According to DFT (r2SCAN), a Zn atom (neighbours O at 1.97, 1.98 and 2.06 Å; H at 1.65 Å; nearest metal Ga at 2.93 Å; 1.65 Å from the defect) at interstitial H (charge -1; as H on metal; nearest metals Zn at 1.7 Å, Zn at 1.9 Å, Ga at 2.4 Å, Ga at 3.2 Å and Zn at 3.3 Å) in amorphous Ga-Zn-O with Ga:Zn = 1:1 (remark: not checked against measurements; a learned potential made the glass; usually not the lowest form at this charge; without the cell's charged background, about 0.2 eV higher per unit of positive charge; with the core hole its sign may differ) has an initial-state ΔBE(Zn 1s) vs. the Zn mean in the defect-free film of 0.46 eV and an initial-state Zn 1s core-level shift (CLS) from the same atom's binding energy in the pristine structure of 0.30 eV.

According to rev-vdW-DF2//r²SCAN+rVV10, the reaction HfCl4 → HfCl3* + Cl* at a full inhibitor layer of pivalic acid (bound by tBuCOOH → C5H9O2* + ½ H2; 3.8 per nm²) on bare Ru(0001) (1.57 nm² cell) (remark: not checked against measurements; the top may be a constrained point on the way into the layer) has a ΔETS (vs. separated reactants) of -0.08 eV and an inhibitor-induced shift in transition-state energy (inhibited minus uninhibited surface, each at its best site) of 2.25 eV.

At the r²SCAN on r²SCAN+rVV10 geometries level, the reaction Si-O + HF → Si-F + H-O of one molecule with one Si-O bond in SiO2 (amorphous, ordinary density, from bond switching) (3 typical bonds, averaged) (remark: the same calculation in r2SCAN+rVV10 missed its lab check on reaction energies; the glass is a bond-switching model) shows a reaction energy relative to the gas-phase molecule and the pristine glass (negative = exothermic) of 0.19 eV.

At the ωB97M-V//ωB97X-D3(BJ) level, the breakup of the free negative ion SiH2⁻ into SiH⁻ and H fragments (remark: not checked against measurements) shows a dissociation energy (T = 0 K) of 3.13 eV.

At the DFT (PBEsol) level, wurtzite Al0.75Sc0.25N with Y on 16.7% of the cation sites ((0001) film at -2% biaxial strain, one quasi-random Al28Sc12Y8N48 cell) (remark: not checked against measurements) shows an a-axis lattice parameter of 3.291 Å and a cell parameter c of 5.167 Å.

At the r²SCAN on r²SCAN+rVV10 geometries level, an O atom (bonded to Si and 2 Ni of the surface) of reacted O3 (split into O (on Si) and 2 × O (on Ni and Si)) on clean NiSi(010) (Pnma setting, b the shortest axis) (adsorbed at an areal density of 0.89/nm²) (remark: the thin slab distorts; the surface is metastable, as it has a lower form; other products may be lower) shows a ground-state partial charge on O from Bader analysis of -1.37 e, a net Bader charge of the core-ionized oxygen atom, core-hole charge included of -0.88 e and a number of electrons gained by the adsorbate on core-hole formation from Bader analysis, which overestimates the charge transfer of 0.53.

According to r²SCAN+rVV10, the etch step *Ti + *OH + HCl(g) + H2O(g) → *Ti-Cl + H2O(g) + H2O(g) (HCl turning OH into H2O, with H2O as the proton's relay) on hydroxylated anatase-phase TiO2(001) at a terminal OH density of 4.7 nm⁻² (lateral cell area of 1.28 nm²) (remark: not checked against measurements) has an E_coads of both molecules before reaction (negative if bound) of -1.18 eV, a ΔE (separated reactants → separated products) of -0.06 eV, a ΔE from separated reactants to adsorbed products, prior to desorption of -1.62 eV and a ΔE_des for both gaseous products of 1.55 eV.

According to LAK + Landauer transport, the Σ = 3 (55-4)_1/(-1-18)_2 asymmetrical [1-10] tilt boundary in b.c.c. molybdenum (remark: the same calculation in r2SCAN missed its lab check) has an area-normalized resistance of 0.818 fΩ m², a mean electron reflection probability for incidence from the (55-4) grain of 48.3 %, a mean electron reflection probability for incidence from the (-1-18) grain of 49.7 % and a Landauer G/A of 0.5995 ×10¹⁵ S/m².

At the PBEsol at r²SCAN's lattice level, the Al–H complex (Al(Si)–H(i)) in beta-trisilicon tetranitride (charge 0, C1 symmetry, local vibrational mode: the 3rd highest of 5, a bend or wag of H across its bond to N) shows a harmonic wavenumber of 1210 cm-1.

At the rev-vdW-DF2//r²SCAN+rVV10 level, the reaction Hf* + CH3COOH(g) → Hf(CH3COO)* + H* (on O) at a top Hf atom (originally bonded to 6 O) on pristine monoclinic HfO2(-111) (lateral cell area of 1.31 nm²) (remark: not checked against measurements) shows a ligand-uptake reaction energy of -2.60 eV.

At the r²SCAN+rVV10 on rev-vdW-DF2 geometries level, an ordered monolayer of the carboxylic acid C9H18O2 (R-COOH → RCOO* + H*, R = octyl, H* on a surface anion) on bare α-Al2O3(0001) (2.56 molecules per nm², 1 per cell) (remark: not checked against measurements) shows a SAM formation energy per molecule vs the unfunctionalized surface and gas-phase precursor (negative if exothermic) of -2.78 eV.

At the ωB97X-D3(BJ) level, the reactant complex of the gas-phase oxidative addition Ir(EtCp) + H2O → IrH(EtCp)(OH) (triplet multiplicity) shows an oxygen–hydrogen distance for the bond that the reaction cleaves of 0.97 Å, an O–H Mayer BO (bond cleaved in the reaction) of 0.96, an Ir–O distance (bond formed in the reaction) of 2.19 Å, a Mayer bond order (MBO) of the Ir–O bond created during the reaction of 0.31, an Ir–H distance (bond formed in the reaction) of 2.64 Å and a Mayer bond order (MBO) of the Ir–H bond created during the reaction of 0.00.

At the HSE06 ΔSCF level, the mean line of the regular O atoms inside the amorphous SiO2 on the channel's upper face in a stack of HfO2/SiO2 dielectric stack on the (001) surface of Si0.75Ge0.25 constrained in plane to the Si lattice constant (remark: one small model of the interface; the alloy is an ordered stand-in) shows a binding energy Eb of oxygen 1s electrons from the top of the Si0.75Ge0.25 valence band, anchored to one experimental line of 532.23 eV.

At the TASK on r²SCAN geometries level, ZnO (P63mc) with Mo on 6.25% of the Zn sites (2.6×10²¹ cm⁻³) (periodic array of neutral dopants, at the undoped r2SCAN lattice, no spin-orbit coupling) (remark: not checked against measurements; dopant states pin the Fermi level, so the carrier count is an estimate) shows an electron Fermi energy (EF − Ec) from the unperturbed host band structure at the same carrier concentration of 1.445 eV and a rigid-band density of states at the Fermi level of the undoped host at the same electron concentration of 2.6e+21 per eV per cm³.

According to ωB97M-V/SMD//B3LYP-D4, the reaction in water in which HF, acting with acetic acid, cleaves the Si–O bond of a Si(OH)3-OSiH3 cluster used to model SiO2 (microsolvated by 3 additional H2O, c(preassociated etchant) = 1 mol/L, associative path) (remark: this method missed its lab check; a structure keeps a stray imaginary mode) has a G_rel of intermediate 2 (adduct, 25 °C, reference: reactants at infinite separation) of 15.5 kJ/mol.

According to scalar-relativistic LDA, an isolated Zn⁰–Cd⁰ atom pair (lowest electronic state found, relative to the separated-atom limit) (remark: not checked against measurements) has an interaction energy ΔE_int at 2.4 Å of 0.109 eV, an interaction energy ΔE_int at 2.6 Å of -0.125 eV, an interaction energy ΔE_int at 2.8 Å of -0.206 eV and an interaction energy ΔE_int at 3 Å of -0.218 eV.

At the PBEsol at r²SCAN's lattice level, the N–vacancy complex (N(O)–V(O)) in zincite (zinc monoxide) (charge -1, Cs symmetry, local vibrational mode: the 3rd highest of 3, mainly a stretch of Zn-N) (remark: its lab check passed, but had no case like this; may lie within the host's longitudinal optical band) shows a harmonic wavenumber of 591 cm-1.

At the RPBE level, P substituting for Al at the coincidence interface of RuAl(110) with Si-terminated 3C-SiC(111) (areal solute density 1/1.64 nm⁻², commensurate 13:20 surface cells, θ = 16.1°, ε(SiC) = 0.8%, -1.3%) (remark: the same calculation in r2SCAN missed its lab check; an idealized interface, with no sites tried inside the SiC) shows a solute-induced change in the work of separation per solute atom in the Rice-Wang model, solute on the RuAl side after fracture (negative = embrittling) of -0.20 eV.

At the r²SCAN+rVV10 level, Lu-substituted wurtzite AlN (16.7% cation-site substitution) ((0001) film, -3% epitaxial strain, one Al40Lu8N48 SQS supercell) shows a mean in-plane Born effective charge of Al (plane normal to c) of 2.57 e, a Z*33(Al), mean, with axis 3 along c of 2.69 e, a mean in-plane Born effective charge of Lu (plane normal to c) of 2.91 e, a Z*33(Lu), mean, with axis 3 along c of 3.06 e, a mean in-plane Born effective charge of N (plane normal to c) of -2.63 e and a Z*33(N), mean, with axis 3 along c of -2.75 e.

At the r²SCAN+rVV10 with HSE06 band edges level, interstitial Al in 2H-WS2 [P63/mmc] (remark: a lower state may be missing; a further charge may be stable; a charge may not be stable) shows a most positive thermodynamically stable charge state of 3 e.

At the LAK on r²SCAN geometries level, an O atom (bonded to 1 In, 1 Ga and 2 Zn; 3.94 Å from the defect) at interstitial H (charge -1; as a hydroxyl; nearest metals Zn at 2.6 Å, In at 2.7 Å, In at 2.7 Å, In at 2.7 Å and In at 2.9 Å) in amorphous InGaZnO4 (cooled at 270 K/ps) (remark: such values missed their lab check; a learned potential made the glass; it may ionize in a larger cell; metals trap two of the electrons, and in HSE06 such forms are almost never as stable as charge +1) shows a NQCC C_Q for ¹⁷O of -2.57 MHz.

At the r²SCAN + Boltzmann transport with a constant relaxation time level, yttrium aluminum carbide (Y3AlC) [Pm-3m, cubic] (r2SCAN-relaxed structure) (remark: this method missed its lab check on Hall coefficients for a constant mean free path; its Fermi surface is small, so slight doping could change this greatly) shows an ordinary low-field Hall coefficient RH at 295 K (negative for electrons) of -270 ×10⁻¹⁰ m³/C.

At the DFT (r2SCAN) level, In2O3 (Ia-3) doped on In sites at an atomic ratio W/(W + In) = 6.25% (1.9×10²¹ cm⁻³) (ordered array of neutral impurities, 6 nearest-neighbor O, pure host's r2SCAN lattice, local symmetry 2, spin-orbit coupling neglected) (remark: not checked against measurements; another form is close in energy, and other methods may prefer it) shows a band velocity at EF normalised to the undoped value after correction for band folding by the dopant array of 0.90, a band-unfolding weight on the Fermi surface of 84 %, a W-projected weight of the band at EF of 9.4 % and a fraction of the band on the replaced host atom prior to doping, at the Fermi surface of 3.4 %.

At the DFT (PBEsol) level, rutile TiO2 with 2 In_Ti and 1 V_O per 8-f.u. cell (Imm2 symmetry, lowest in energy of the configurations tested, relaxed at zero stress, axes as in ideal rutile (a ≤ b)) (remark: not checked against measurements) shows a cell length a of 4.696 Å, a cell length b of 4.696 Å, a unit-cell edge length c of 3.073 Å, a Vf.u. of 33.79 Å3 and a maximum deviation from 90° of the angles between lattice vectors of 4.2 °.

According to CCSD(T)//ωB97X-D3(BJ), the gas-phase dissociative electron attachment e⁻ + CMe4 → tBu⁻ + CH3 (parent molecule: neopentane) (remark: not checked against measurements) has a thermodynamic energy threshold E_thr at 0 K of 3.72 eV.

According to DFT (PBEsol), the hcp Ru(0001) / Sc-terminated C15 Al2Sc(111) junction (listed from the bottom up, matched at 4:1 surface cells, strained by up to 0.6%, close-packed rows parallel) (remark: the same calculation in r2SCAN missed its lab check; an idealized interface) has an interfacial work of adhesion, Al2Sc overlayer on Ru of 4.28 J/m².

According to DFT (r2SCAN), an In atom (bonded to 6 O; 2.81 Å from the defect) at interstitial H (charge +1; as a hydroxyl; nearest metals In at 2.5 Å, Ga at 2.7 Å, In at 2.7 Å, In at 2.8 Å and In at 3.1 Å) in amorphous In-Ga-Zn oxide (In:Ga:Zn = 2:1:1) (remark: not checked against measurements; a learned potential made the glass; without the cell's charged background, about 0.2 eV higher per unit of positive charge; with the core hole its sign may differ) has an initial-state ΔBE(In 1s) vs. the In mean in the defect-free film of -0.02 eV and an initial-state In 1s core-level shift (CLS) from the same atom's binding energy in the pristine structure of 0.24 eV.

According to DFT (r2SCAN), an O atom (bonded to 3 In; 3.41 Å from the defect) at interstitial H (charge -1; as H on metal; nearest metals In at 2.1 Å, In at 2.2 Å, In at 2.2 Å, In at 2.9 Å and Zn at 2.9 Å) in amorphous In-Ga-Zn oxide (In:Ga:Zn = 5:1:6) (remark: not checked against measurements; a learned potential made the glass; usually not the lowest form at this charge; without the cell's charged background, about 0.2 eV higher per unit of positive charge; with the core hole its sign may differ) has an initial-state ΔBE(O 1s) vs. the O mean in the defect-free film of 0.00 eV and an initial-state O 1s core-level shift (CLS) from the same atom's binding energy in the pristine structure of 0.01 eV.

According to r²SCAN+rVV10, the reaction Si-H* + SiH3Cl → Si-Cl* + SiH4 on Si(110), with one H on each top Si atom (1.25 nm² cell) (remark: this method missed its lab check on barriers) has an activation barrier relative to the adsorbed state of 1.88 eV and a ΔETS (vs. separated reactants) of 1.67 eV.

According to HSE06+rVV10 on r²SCAN+rVV10 geometries, one W atom on free-standing monolayer 1T-HfS2 with two S vacancies, one in each face and as close as they can be (where it lands, in a periodic sheet of 46 atoms) (remark: the spin state depends on the k-mesh) has an absolute HOMO level on the vacuum scale, atom side of -5.01 eV and a lowest unoccupied molecular orbital (LUMO) energy with respect to the vacuum on the atom's side of the sheet of -4.65 eV.

According to DFT (r2SCAN), alpha-HgNa (structure optimized with r2SCAN, axes chosen so that b > a > c) has a ballistic-limit conductance per cross-sectional area, current crossing the (001) plane of 0.472 ×10¹⁵ S/m², a ballistic-limit conductance per cross-sectional area, current crossing the (100) plane of 0.441 ×10¹⁵ S/m², a ballistic-limit conductance per cross-sectional area, current crossing the (010) plane of 0.275 ×10¹⁵ S/m², a ballistic-limit conductance per cross-sectional area, current crossing the (110) plane of 0.411 ×10¹⁵ S/m², a ballistic-limit conductance per cross-sectional area, current crossing the (101) plane of 0.487 ×10¹⁵ S/m² and a ballistic-limit conductance per cross-sectional area, current crossing the (011) plane of 0.444 ×10¹⁵ S/m².

At the ωB97M-V/SMD//B3LYP-D4 with 12 explicit outer waters level, [MoF6]3- in aqueous media (octahedral structure, 2S + 1 = 4) shows a summed IAO partial charge of the outer waters of -0.69 e.